Calculated properties

Compound & Symmetry & System & experimental value & Theory & Remark & Mean high-frequency relative permittivity & Long-wavelength index of refraction (isotropic average) \\
\hline
Mg₂SiGeAs₄ & I4̄, No. 82 & - & - & PBEsol & doubtful & 11.20 & 3.346 \\
SrNb₂O₆ & Pbam, No. 55 & - & - & PBEsol & - & 5.213 & 2.283 \\
AlP & P4₂/mnm, No. 136 & (100) biaxial strain, ε = +3% & unstrained AlP (F-43m): electronic permittivity = 7.56, refractive index = 3.03 (near band-gap wavelength) & SG4 & doubtful & 8.522 & 2.919 \\
AlInO2 & I4mm & -1% uniaxial strain along [110] & - & LDA & - & 4.857 & 2.204 \\